{"formula": "film of Co2MnAl(111) [Fm-3m] on thorium dioxide (111) [Fm-3m]", "xc": "r²SCAN+rVV10", "remark": "this method failed a lab check: work of separation", "W_sep [J/m^2]": 2.17}
{"formula": "In0.375Al0.1875Ga0.4375Sb/InGaAs (In content 93.75%) heterostructure (substrate: AlSb(001))", "xc": "HSE06+SOC", "conduction band lineup (In0.9375Ga0.0625As measured from In0.375Al0.1875Ga0.4375Sb) [eV]": -0.956, "valence band lineup (In0.375Al0.1875Ga0.4375Sb measured from In0.9375Ga0.0625As) [eV]": 0.509, "calculated Eg(In0.375Al0.1875Ga0.4375Sb) [eV]": 0.592, "calculated Eg(In0.9375Ga0.0625As) [eV]": 0.146}
{"formula": "V2B3/boron phosphide (110) metal-semiconductor junction", "xc": "r²SCAN", "γ_int [J/m^2]": 2.48}
{"formula": "diplatinum silicide/silicon(111) metal-semiconductor junction, with interfacial In", "xc": "r²SCAN", "γ_int [J/m^2]": 0.55}
{"formula": "film of SrTiN2(001) [P4/nmm] on indium phosphide (100) [F-43m]", "xc": "r²SCAN+rVV10", "W_sep [J/m^2]": 0.79, "minimum distance across the interface d_min [angstrom]": 2.12, "interface dipole Δ [eV]": -1.54}
{"formula": "TiGa3/AlGaN2(0001) metal-semiconductor junction", "xc": "r²SCAN with HSE06 band edges", "remark": "this method failed its lab check", "electron barrier height [eV]": 0.79, "hole barrier height [eV]": 3.39}
{"formula": "film of Co2FeAl(110) [Fm-3m] on strontium titanate (110) [Pm-3m]", "xc": "r²SCAN+rVV10", "remark": "this method failed a lab check: work of separation", "W_sep [J/m^2]": 1.17}
{"formula": "triniobium aluminide/a-Al2O3 interface", "xc": "r²SCAN", "remark": "a learned potential made the glass", "Φm,vac (separated metal slab) [eV]": 3.890, "ideal work of separation with unrelaxed surfaces [J/m^2]": 1.981}
{"formula": "GdB6 on InAs(110)", "xc": "r²SCAN with HSE06 band edges", "remark": "this method failed its lab check; 4f levels left out", "electron barrier height [eV]": -0.54, "hole barrier height [eV]": 0.79}
{"formula": "a-Si0.9Sc0.1O1.95/tungsten disulfide monolayer interface", "xc": "r²SCAN with hybrid band edges", "remark": "a learned potential made the glass; this method failed its lab check", "electron barrier height [eV]": 2.662, "hole barrier height [eV]": 4.376}
{"formula": "gallium antimonide/In0.4375Al0.5625As0.625Sb0.375 heterostructure (substrate: GaSb(001))", "xc": "HSE06+SOC", "conduction band lineup (In0.4375Al0.5625As0.625Sb0.375 measured from GaSb) [eV]": -0.070, "valence band lineup (GaSb measured from In0.4375Al0.5625As0.625Sb0.375) [eV]": 0.497, "calculated Eg(GaSb) [eV]": 0.589, "calculated Eg(In0.4375Al0.5625As0.625Sb0.375) [eV]": 1.017}
{"formula": "film of lead sesquioxide (100) [P2_1/c] on AlInP2(112) [P-4m2] [zincblende (110)]", "xc": "r²SCAN+rVV10", "W_sep [J/m^2]": 1.16, "minimum distance across the interface d_min [angstrom]": 1.77, "interface dipole Δ [eV]": -1.11}